Computed values

## Fe2Pd (Fd-3m), neutral Fe vacancy, 24-atom cell, Pd-rich
SevenNet-l3i5 (machine-learned potential) results
formation enthalpy: 0.67 eV

## Cu2ZnSiSe2Te2 (Fmm2, No. 42), neutral Se vacancy defect (VSe), relative to the pure elements, supercell of 32 atoms
DFT (LDA) results
remark: doubtful: it includes the strain energy of another functional's geometry
formation enthalpy: 3.17 eV

## ZnInGaSe3Te (P1, No. 1), neutral interstitial Se (Se_i), relative to the pure elements, supercell of 35 atoms
DFT-HSE06 results
remark: doubtful: it includes the strain energy of another functional's geometry
formation enthalpy: 1.36 eV

## lithium rhodium selenide LiRhSe2 (P-3m1, No. 164), neutral Ar interstitial (Ar_i), relative to the pure elements, supercell of 36 atoms
DFT-r2SCAN results
formation enthalpy: 4.69 eV

## CoTeBr (Pmmn), neutral Br-on-Te antisite, 24-atom cell, from the pure elements
BEEF-vdW results
remark: doubtful: it includes the strain energy of another functional's geometry
formation enthalpy: 0.06 eV

## Ga5AlN6 (Pmm2), neutral O interstitial, 48-atom cell, from the pure elements
MACE-MPA-0 (machine-learned potential) results
remark: doubtful
formation enthalpy: 1.31 eV

## manganese titanium oxide MnTi2O4 (I41/amd, No. 141), neutral Mn vacancy defect (VMn), relative to the pure elements, supercell of 28 atoms
DFT-PBEsol results
formation enthalpy: -0.77 eV

## intermetallic TiMn2Al (P4/mmm, No. 123), neutral Ti vacancy defect (VTi), relative to the pure elements, supercell of 32 atoms
PET-OMat-S (machine-learned potential) results
formation enthalpy: 3.23 eV